DFT results

formula & symmetry & theory & remark & bulk modulus B$_{0}$ [GPa] \\
\hline
Cu$_{2}$Mg$_{2}$Ba$_{3}$Sb$_{4}$ & P-3m1, #164 & r2SCAN & - & 44 \\
Zn$_{3}$BaSi & P4/nmm, #129 & SevenNet-0 (machine-learned potential) & doubtful: it relaxed to a cell whose proportions differ from the given one's by over 8% & 40 \\
RbCs$_{3}$Se$_{2}$ & Ibam, #72 & SevenNet-0+D3(BJ) (machine-learned potential) & - & 14 \\
As$_{4}$SeS$_{2}$ & R-3m, #166 & r2SCAN+rVV10 & - & 38 \\